Computed values

Within r2SCAN-L, Hf4NiGe (space group I422) (remark: doubtful: it includes the strain energy of another functional's geometry) is found to have a formation energy from the elements of -0.44 eV/atom.
Within r2SCAN meta-GGA, a zirconium substitutional on titanium in Tl3TiOF5 (space group P1) (1 in 4) is found to have a substitutional energy of -0.90 eV.